Calculated properties

According to PBEsol, the band of the Hf-O stretch of OH bonded to Hf (mixed with the bend of OH bonded to Hf; the 2nd highest in wavenumber of 3 such; one mode per cell) at the reacting site before the step Hf-O-H* + AlMe3 → Hf-O-AlMe2* + CH4 (earlier: HfCl4 binds at O-H and loses Cl as HCl, then H2O replaces the grafted group's Cl with OH, releasing HCl (three times)) on α-cristobalite SiO₂(101) surface with 4.9 single silanol groups per nm² (cell area 1.6 nm²) (remark: not checked against measurements; less sure, as it couples to atoms that were held) has an infrared intensity (per cell, field normal to the surface) of 1.4 km/mol.